Q: What does DFT-r2SCAN give for tetragonal TaO2 (tantalum dioxide) [I41/a]?
A: The formation energy is -2.85 eV/atom.